Calculated properties

Within HSE, tetragonal Zn2Hg3Te5 (100) [I-4m2] (film thickness 6.7 Å) is found to have a calculated electronic band gap of 1.6 eV.
tetragonal Al4AuSc5 [P4/mmm] was studied in r2SCAN-L, where its electronic DOS in a window of about ±0.4 eV centered on the Fermi energy equals 0.676 states/eV per atom.
A (11-20)-oriented slab of Al2CoTi (slab thickness of about 8 Å, indexed in the ordered cell, Al atoms nearest the surface replaced with Ge) was studied in GGA-PBEsol, where its electronic DOS in a window of about ±0.2 eV centered on the Fermi energy equals 1.041 states/eV per atom, its spin polarization near the Fermi level equals -22.83 % and its largest local spin magnetic moment μ_spin equals 1.177 Bohr magnetons.
monoclinic TiCoScSi2 (010) [C2/m] (film thickness 7.7 Å) was studied in GAM, where its work function φ equals 4.1 eV.
hexagonal Cu4Mn3Ge2 (10-10) [P-62m] (film thickness 12.0 Å) was studied in HSE, where its calculated electronic band gap equals 0.0 eV.
Within GGA-PBEsol, a (11-20)-oriented slab of V3PO7 (film thickness ~8 Å, plane indexed on the ordered lattice) is found to have a work function φ of 4.2 eV.
Zn replacing Co (site 5 of 5) in trigonal Ag3Co5 [P3m1] (x_Zn = 20%) was studied in GGA-PBEsol, where its electronic DOS in a window of about ±0.4 eV centered on the Fermi energy equals 0.757 states/eV per atom, its spin polarization near the Fermi level equals -56.85 %, its net spin magnetic moment per cell equals 6.808 Bohr magnetons and its largest local spin magnetic moment μ_spin equals 1.790 Bohr magnetons.
monoclinic Y6PSe3S2 (010) [C2/m] (film thickness 17.7 Å) was studied in BEEF-vdW (remark: doubtful: it includes the strain energy of another functional's geometry), where its E_surf equals 1.0 J m-2.
Within HSE06+D3(BJ), monoclinic HgCd5O6 [C2/m] is found to have a calculated electronic band gap of 0.3 eV.
tetragonal MnCd4Se4Te [I-4] was studied in HISS, where its calculated largest spacing between adjacent energy levels near the Fermi level equals 1.865 eV, its calculated E_LUMO − E_HOMO equals 1.865 eV and its largest local spin magnetic moment μ_spin equals 4.579 Bohr magnetons.
Within HLE16, Ga4TeSeS2 [Cm] is found to have a me* of 0.28 m_e.
Sb replacing As (site 1 of 2) in monoclinic GaIn6P5As2 [Cm] (sublattice concentration 1/6) was studied in PET-OMat-S+D3(BJ) (machine-learned potential), where its ΔE_sub equals 0.6 eV.
cubic Al8Pt3Ru5 [Pm-3m] was studied in HSE, where its calculated electronic band gap equals 0.0 eV.
The (110) facet of orthorhombic lithium cyanide (LiCN) [Pnma] (film thickness 10.1 Å) was studied in HSE12, where its calculated minimum direct band gap equals 7.580 eV.
Within r2SCAN+rVV10+SOC, a neutral As monovacancy in tetragonal RhLaAsO [P4/nmm] (relative to the pure elements, supercell of 32 atoms) (remark: doubtful: it includes the strain energy of another functional's geometry) is found to have a formation energy of 2.3 eV.
Within GGA-PBEsol, a neutral In monovacancy in tetragonal InK3Br4 [I4/mmm] (relative to the pure elements, supercell of 32 atoms) is found to have a formation energy of 0.6 eV.
trigonal SnCa2Te3 (11-20) [P-3m1] (film thickness 11.1 Å) was studied in GGA-PBEsol, where its E_surf equals 0.6 J m-2.
Within r2SCAN+SOC, tetragonal SnPd2La2 (100) [P4/mbm] (film thickness 11.7 Å) is found to have a work function φ of 2.6 eV.
Within rev-vdW-DF2, NbMoSe4 [C2/m] is found to have an electronic DOS in a window of about ±0.4 eV centered on the Fermi energy of 0.585 states/eV per atom.
A neutral In monovacancy (next to 2 Hg and 4 Te) in monoclinic HgIn4Te3 [P2/c] (relative to the pure elements, supercell of 32 atoms) was studied in HSE (remark: doubtful: it includes the strain energy of another functional's geometry), where its formation energy equals 0.3 eV.
Within GGA-PBEsol, orthorhombic LiNaKRbTe2 [Pmm2] (remark: doubtful) is found to have an orientationally averaged effective hole mass (harmonic average) of 0.910 m_e.
Within PET-OMAD-S+D3(BJ) (machine-learned potential), triclinic Cs4Te3Se3 [P1] is found to have a transverse elastic wave velocity in the polycrystal of 1.487 km s⁻¹ and a Debye characteristic temperature from elastic data of 150.5 K.
monoclinic Ga2In2BAs5 (010) [Cm] (film thickness 7.9 Å) was studied in HSE, where its E_surf equals 0.5 J m-2.
Al6NP3As2 [Pm] was studied in r²SCAN, where its ρ_calc equals 3.019 g/cm^3, its avg. NN distance rNN equals 2.224 Å, its lattice parameter along the a axis equals 6.548 Å, its unit-cell parameter b equals 3.792 Å, its unit-cell parameter c equals 9.273 Å and its angle β between the conventional lattice vectors a and c equals 90.48 deg.